DFT results

According to learned potential, on a structure that it relaxed and DFT didn't, Rh6PbGe4(20-21) in P-6m2 has an adsorption energy of atomic nitrogen with the structure optimized and evaluated by a machine-learning potential of -0.23 eV, an adsorption energy of atomic oxygen with the structure optimized and evaluated by a machine-learning potential of 0.50 eV and an adsorption energy of N relative to that of O from a machine-learned potential (structures relaxed with the same potential) of -0.72 eV.

According to PET-MAD, on a structure that it relaxed and DFT didn't, the (111) surface of GdIr2 in Fd-3m has an adsorption energy of atomic nitrogen with the structure optimized and evaluated by a machine-learning potential of -1.12 eV, an adsorption energy of atomic oxygen with the structure optimized and evaluated by a machine-learning potential of -1.72 eV and an adsorption energy of N relative to that of O from a machine-learned potential (structures relaxed with the same potential) of 0.60 eV.

According to learned potential, on a structure that it relaxed and DFT didn't, LaNiBC(001) in P4/nmm has an adsorption energy of atomic nitrogen with the structure optimized and evaluated by a machine-learning potential of -1.11 eV, an adsorption energy of atomic oxygen with the structure optimized and evaluated by a machine-learning potential of -0.67 eV and an adsorption energy of N relative to that of O from a machine-learned potential (structures relaxed with the same potential) of -0.45 eV.

At the learned potential, on a structure that it relaxed and DFT didn't level, ScNiAl2(010) in Cmcm shows an adsorption energy of atomic nitrogen with the structure optimized and evaluated by a machine-learning potential of -2.09 eV.